N diffusion along the coincidence interface of Cu(111) with Al-terminated α-Al2O3(0001), matched at 13:4 surface cells, rotated by 13.9°, Al2O3 strained by -4.2% and -4.2%; RPBE (remark: the same calculation in r2SCAN missed its lab check; an idealized interface; the cell's two interfaces act on each other across the thin layer); energy of the substitutional N above the most stable state of N there: 0.07 eV; energy of the interstitial N above the most stable state of N there: 0.00 eV